beryllium cadmium telluride (BeCd3Te4) (space group I-42m, tetragonal), Ga replacing Cd (GaCd) (site 1 of 2), 1 of 15 replaced by DFT (PBEsol) (remark: doubtful) → total magnetization of the cell 0.249 μB, highest spin magnetic moment among all atomic sites 0.055 μB
hafnium zirconium selenide (HfZr4Se10) (space group C2/m, monoclinic), neutral missing Se atom (VSe) (site 3 of 5), 30-atom simulation cell by DFT (LDA) (remark: doubtful: the moment doesn't fit the electron count, so bands are partly filled on this k-mesh) → total magnetization of the cell 0.802 μB, highest spin magnetic moment among all atomic sites 0.229 μB
alpha-O6SrTa2, Ru replacing Ta (RuTa), 1 of 8 replaced by r2SCAN+D3(BJ)-ATM → total magnetization of the cell 3 μB, highest spin magnetic moment among all atomic sites 1.706 μB
rubidium chromium hydride (Rb2CrH5) (space group P4/mmm, tetragonal), Co replacing Cr (CoCr), 1 of 4 replaced by rev-vdW-DF2 (remark: not the ground state) → total magnetization of the cell 9 μB, highest spin magnetic moment among all atomic sites 2.902 μB
CsRbCd2P2 (space group P-3m1), Ge substituting for P, 1 in 8 by hybrid DFT (HSE06) (remark: doubtful) → total magnetization of the cell 0.000 μB, highest spin magnetic moment among all atomic sites 0.000 μB
manganese bismuth vanadium oxide (MnBiVO5) (space group P-1, triclinic), W replacing vanadium (W_V), 1 of 4 replaced by DFT (PBEsol) → total magnetization of the cell 1 μB, highest spin magnetic moment among all atomic sites 4.054 μB
Al3AsP2 (space group P-4m2, tetragonal), neutral missing Al atom (VAl) (site 4 of 4), 48-atom simulation cell by DFT (r2SCAN) (remark: doubtful) → total magnetization of the cell 0.111 μB, highest spin magnetic moment among all atomic sites 0.014 μB
thallium indium titanium chloride (Tl2InTiCl6) (space group R-3, rhombohedral), I replacing Cl (ICl), 1 of 18 replaced by BEEF-vdW → total magnetization of the cell 3 μB, highest spin magnetic moment among all atomic sites 0.883 μB
Sc2Pd intermetallic (space group Fd-3m, cubic), Ag replacing Pd (AgPd), 1 of 8 replaced by AM05 → total magnetization of the cell 0.970 μB, highest spin magnetic moment among all atomic sites 0.059 μB
zinc-blende SiGe (space group F-43m), Li substituting for Si, 1 in 27 by DFT (r2SCAN) (remark: doubtful: the moment doesn't fit the electron count, so bands are partly filled on this k-mesh) → total magnetization of the cell 1.25 μB, highest spin magnetic moment among all atomic sites 0.100 μB
calcium aluminum oxide (CaAl2O4) (space group P21/m, monoclinic), C replacing O (CO) (site 3 of 4), 12.5% C-doped by PBEsol+SOC → total magnetization of the cell 2 μB, highest spin magnetic moment among all atomic sites 0.740 μB, largest orbital moment magnitude on any atom 0.000 μB
Sc3CoAu2 intermetallic (space group P4/mmm, tetragonal), Zn replacing Au (ZnAu), 25% Zn-doped by DFT (LDA) (remark: doubtful) → total magnetization of the cell 0.000 μB
Cd6SSe3Te2 (space group Pm, monoclinic), Sb replacing Te (SbTe) (site 1 of 2), 1 of 8 replaced by DFT (r2SCAN) (remark: doubtful) → total magnetization of the cell 0.998 μB, highest spin magnetic moment among all atomic sites 0.214 μB
cesium potassium bromide (CsK2Br3) (space group Immm, orthorhombic), neutral missing Br atom (VBr) (site 2 of 2), 30-atom simulation cell by DFT (r2SCAN) → total magnetization of the cell 1 μB, highest spin magnetic moment among all atomic sites 0.024 μB
magnesium vanadium sulfide (MgV4S8) (space group F-43m, cubic), Te replacing S (Te_S) (4-fold site), 1 of 32 replaced by r2SCAN+rVV10 → total magnetization of the cell 24 μB, highest spin magnetic moment among all atomic sites 1.584 μB
In6N2P3As (space group Cm), neutral In vacancy (site 2 of 4), 36-atom cell by DFT (LDA) (remark: doubtful: the moment doesn't fit the electron count, so bands are partly filled on this k-mesh) → total magnetization of the cell 0.661 μB, highest spin magnetic moment among all atomic sites 0.059 μB